DFT results

We ran optB86b-vdW on WCrN2 [R3] (remark: doubtful: it includes the strain energy of another functional's geometry) and found that its enthalpy of formation is -0.54 eV/atom. We ran PBE+D3 on Sb2Te3 [Pnma] and found that its enthalpy of formation is -0.08 eV/atom. Experiment gives Sb2Te3 (R-3m) a formation enthalpy of -14 kcal/mol, or -0.121 eV/atom (reduced to 298 K from high-temperature data, EMF).